trigonal PtPbAsO6 (#149), neutral hydrogen in an interstitial position, 27-atom supercell, referenced to the pure elements by r2SCAN+rVV10 (remark: doubtful: it includes the strain energy of another functional's geometry) => formation energy -1.3 eV
tetragonal HfRuPtSi2 (100) surface (#119), slab thickness = 7.9 Å by HSE06 => density of states within about 0.2 eV of the Fermi level 0.388 states/eV per atom
CaInGaF6 (P312), Mg substituting for In, 25% Mg by PBEsol (remark: doubtful: the result may have an error that comes from the set-up or the analysis) => largest spin moment on one atom 0.111 μB
spinel CdIn2O4 (Fd-3m), Ga substituting for In, 25% Ga by r2SCAN => calculated widest gap near the Fermi level 1.614 eV, calculated gap between filled and empty levels 1.614 eV